Simulation summary

When an In atom (with a share of the trapped electrons; neighbours O at 2.14, 2.21 and 2.22 Å; nearest metal In at 2.86 Å; 5.94 Å from the defect) at interstitial H (charge -1; as a hydroxyl; nearest metals Ga at 2.4 Å, Ga at 2.5 Å, Ga at 2.6 Å, Ga at 3.0 Å and In at 3.1 Å) in a-InGaZnO (In:Ga:Zn = 1:4:1) is calculated with r2SCAN ΔSCF (remark: not checked against measurements; a learned potential made the glass; metals trap two of the electrons, and in HSE06 such forms are almost never as stable as charge +1; without the cell's charged background, about 0.2 eV higher per unit of positive charge), the In 3d chemical shift in binding energy, referenced to the average of all In sites in the defect-free film is -0.18 eV.
We ran HSE06 ΔSCF on r2SCAN geometries on an In atom (neighbours O at 2.16, 2.19, 2.19 and 2.20 Å; H at 1.82 Å; nearest metal Ga at 3.37 Å; 1.82 Å from the defect) at interstitial H (charge -1; as H on metal; nearest metals In at 1.8 Å, Zn at 2.2 Å, In at 2.8 Å, In at 3.2 Å and In at 3.2 Å) in a-InGaZnO (In:Ga:Zn = 10:1:1) (remark: not checked against measurements; a learned potential made the glass; usually not the lowest form at this charge; includes a lasting rearrangement of the glass; without the cell's charged background, about 0.2 eV higher per unit of positive charge) and found that its In 3d chemical shift in binding energy, referenced to the average of all In sites in the defect-free film is 0.06 eV.
We ran LAK ΔSCF on r2SCAN geometries on an In atom (neighbours O at 2.12, 2.17, 2.18, 2.22 and 2.38 Å; H at 1.95 Å; nearest metal In at 3.06 Å; 1.92 Å from the defect) at an O vacancy holding one H (charge +1; as H on metal; the missing O was bonded to 3 In; nearest metals In at 1.9 Å, In at 2.0 Å, In at 2.1 Å, In at 3.6 Å and In at 3.7 Å) in amorphous InZnO_x (In/Zn = 5/1) (remark: not checked against measurements; a learned potential made the glass; without the cell's charged background, about 0.2 eV higher per unit of positive charge) and found that its In 3d chemical shift in binding energy, referenced to the average of all In sites in the defect-free film is 0.42 eV.
We ran LAK ΔSCF on r2SCAN geometries on an In atom (neighbours O at 2.09, 2.13, 2.13, 2.16, 2.41 and 2.62 Å; nearest metal In at 3.06 Å; 2.49 Å from the defect) at an O vacancy (charge +2; the missing O was bonded to 4 In; nearest metals In at 2.3 Å, In at 2.5 Å, In at 2.5 Å, In at 2.7 Å and In at 3.7 Å) in amorphous In2O3 (a-In2O3) (remark: not checked against measurements; a learned potential made the glass; without the cell's charged background, about 0.2 eV higher per unit of positive charge) and found that its In 3d chemical shift in binding energy, referenced to the average of all In sites in the defect-free film is 0.43 eV.